Calculated properties

We ran DFT (r2SCAN) on MgCuZn₃ in P3m1 and found that its magnetic moment is 0.00 μB/atom.

When CuV₃Se₆ in P1̄ is calculated with DFT (r2SCAN), the V/N is 20.6 Å3/atom.

We ran DFT (r2SCAN) on niobium dioxide fluoride in Im3̄ and found that its mass per unit volume is 3.04 g/cm³, its energy above the convex hull of competing phases is 55 meV/atom and its cohesion energy is 6.29 eV/atom. In experiments on NbO2F (Pm-3m), the density is 4 g/cm³.

We ran DFT (r2SCAN) on Ir₃Te in P4/nmm and found that its formation energy is 0.00 eV/atom.

We ran r2SCAN+rVV10 on Ti₂OSe₂ in P2₁/m and found that its magnetic moment is 0.00 μB/atom.

We ran DFT (r2SCAN) on NaAg₂Fe₅S₉ in P2₁ and found that its bulk modulus K is 37 GPa.

When sulphur in C2/c is calculated with r2SCAN+D4, the calculated band gap Eg is 1.89 eV. As measured, S (Fddd) has a band gap of 2.5 eV.

When La₃ScGe₃ in Cmce is calculated with DFT (r2SCAN), the density of states at the Fermi energy is 0.38 per eV per atom.

We ran DFT (r2SCAN) on SmAgUO₅ in Pbca and found that its V/N is 14.7 Å3/atom.

When orthorhombic nickel monogermanide(111) surface in Pnma (nonmagnetic calculation) is calculated with DFT (r2SCAN), the work function is 4.66 eV.

When Nb₃S₄ in P6₃/m is calculated with r2SCAN+rVV10, the mass per unit volume is 5.01 g/cm³, the energy above the convex hull of competing phases is -10 meV/atom, the cohesion energy is 5.97 eV/atom and the density of states at the Fermi energy is 0.46 per eV per atom.

We ran r2SCAN+U on Cr₃O₅ in C2/c and found that its shear modulus is 115 GPa and its modulus of elasticity is 293 GPa.